{"compound": "clean Cu(111) single-crystal surface", "system": "ordered monolayer of the carboxylic acid C7H5F9O2 (R-COOH → RCOO* + ½ H2, R = 1H,1H,2H,2H-perfluorohexyl), 3.64 × 10¹⁴ molecules/cm², 2 per cell", "method": "BEEF-vdW on rev-vdW-DF2 geometries", "remark": "this kind of calculation missed its lab check; such changes were mostly too negative", "change in work function on coating [eV]": 1.25}
{"compound": "adsorbate-free monoclinic HfO2(-111) surface", "system": "ordered monolayer of the thiol C4H10S (R-SH → RS* + H*, R = butyl, H* on a surface anion), 4.58 × 10¹⁴ molecules/cm², 2 per cell", "method": "r2SCAN+rVV10 on rev-vdW-DF2 geometries", "remark": "this kind of calculation missed its lab check; such changes were mostly too negative; protons moved, so the layer isn't quite the equation's product", "change in work function on coating (the step in the vacuum level, with no band bending) [eV]": -0.71}
{"compound": "bare Cu2O(111)", "system": "ordered monolayer of the alcohol C10H5F17O (R-OH → RO* + H*, R = 1H,1H,2H,2H-perfluorodecyl, H* on a surface anion), 1.61 molecules per nm², 1 per cell", "method": "rev-vdW-DF2", "remark": "this kind of calculation missed its lab check; such changes were mostly too negative; a non-stoichiometric surface may be more stable; protons moved, so the layer isn't quite the equation's product; includes a rearrangement of the surface; the reference surface relaxed to a lower form", "change in work function on coating (the step in the vacuum level, with no band bending) [eV]": -1.03}
{"compound": "bare W(110)", "system": "ordered monolayer of the carboxylic acid C3H6O2 (R-COOH → RCOO* + ½ H2, R = ethyl), 3.54 molecules per nm², 1 per cell", "method": "optB88-vdW on rev-vdW-DF2 geometries", "remark": "this kind of calculation missed its lab check; such changes were mostly too negative; noisy by about 0.05 eV; a carboxylate has bent over, and binds through its carbon too", "change in work function on coating [eV]": -1.30}
{"compound": "pristine α-Al2O3(0001)", "system": "ordered monolayer of the carboxylic acid C3H6O2 (R-COOH → RCOO* + H*, R = ethyl, H* on a surface anion), 3.41 × 10¹⁴ molecules/cm², 2 per cell", "method": "rev-vdW-DF2", "remark": "this kind of calculation missed its lab check; such changes were mostly too negative; a surface atom has sunk, which raises the work function, and another form may be as low", "change in work function on coating (the step in the vacuum level, with no band bending) [eV]": 0.35}
{"compound": "clean Ru(0001) single-crystal surface", "system": "ordered monolayer of the phosphonic acid C12H27O3P (R-PO(OH)2 → RPO3* + H2, R = dodecyl), 3.17 × 10¹⁴ molecules/cm², 1 per cell", "method": "r2SCAN+rVV10 on rev-vdW-DF2 geometries", "remark": "this kind of calculation missed its lab check; such changes were mostly too negative", "change in work function on coating [eV]": -0.91}
{"compound": "clean Mo(110) single-crystal surface", "system": "ordered monolayer of the thiol C6H5F9S (R-SH → RS* + ½ H2, R = 1H,1H,2H,2H-perfluorohexyl), 2.38 × 10¹⁴ molecules/cm², 1 per cell", "method": "r2SCAN+rVV10 on rev-vdW-DF2 geometries", "remark": "this kind of calculation missed its lab check; such changes were mostly too negative", "change in work function on coating [eV]": -0.86}
{"compound": "clean Co(0001) single-crystal surface", "system": "ordered monolayer of the sulfonic acid C12H26O3S (R-SO3H → RSO3* + ½ H2, R = dodecyl), 4.76 × 10¹⁴ molecules/cm², 1 per cell", "method": "optB88-vdW on rev-vdW-DF2 geometries", "remark": "this kind of calculation missed its lab check; such changes were mostly too negative; noisy by about 0.05 eV", "change in work function on coating [eV]": -0.74}
{"compound": "clean Au(111) single-crystal surface", "system": "ordered monolayer of the thiol C7H8S (R-SH → RS* + ½ H2, R = benzyl), 3.43 × 10¹⁴ molecules/cm², 1 per cell", "method": "r2SCAN+rVV10 on rev-vdW-DF2 geometries", "remark": "this kind of calculation missed its lab check; without the metal adatoms that real thiolates bind; such changes were mostly too negative; without the herringbone reconstruction", "change in work function on coating [eV]": -1.19}
{"compound": "bare (101) surface of anatase TiO2", "system": "ordered monolayer of the phosphonic acid C2H7O3P (R-PO(OH)2 → RPO3H* + H*, R = ethyl, H* on a surface anion), 5.17 × 10¹⁴ molecules/cm², 2 per cell", "method": "r2SCAN+rVV10 on rev-vdW-DF2 geometries", "remark": "this kind of calculation missed its lab check; such changes were mostly too negative; protons moved, so the layer isn't quite the equation's product", "change in work function on coating (the step in the vacuum level, with no band bending) [eV]": -1.57}
{"compound": "clean Rh(111) single-crystal surface", "system": "ordered monolayer of the thiol C18H38S (R-SH → RS* + ½ H2, R = octadecyl), 5.36 × 10¹⁴ molecules/cm², 1 per cell", "method": "optB88-vdW on rev-vdW-DF2 geometries", "remark": "this kind of calculation missed its lab check; such changes were mostly too negative; noisy by about 0.05 eV", "change in work function on coating [eV]": -1.98}
{"compound": "adsorbate-free monoclinic ZrO2(-111) surface", "system": "ordered monolayer of the phosphonic acid C6H7O3P (R-PO(OH)2 → RPO3H* + H*, R = phenyl, H* on a surface anion), 2.25 × 10¹⁴ molecules/cm², 1 per cell", "method": "rev-vdW-DF2", "remark": "this kind of calculation missed its lab check; such changes were mostly too negative; protons moved, so the layer isn't quite the equation's product", "change in work function on coating (the step in the vacuum level, with no band bending) [eV]": -1.23}
{"compound": "SiO2(0001) (α-quartz, 9.7 geminal SiOH/nm²)", "system": "ordered monolayer of the silanetriol C11H24O3Si (O-H* + R-Si(OH)3 → O-Si(OH)2R* + H2O, R = undec-10-enyl), 3.25 × 10¹⁴ molecules/cm², 2 per cell", "method": "rev-vdW-DF2", "remark": "this kind of calculation missed its lab check; such changes were mostly too negative; the silanes aren't cross-linked; includes a rearrangement of the surface", "change in work function on coating (the step in the vacuum level, with no band bending) [eV]": -0.56}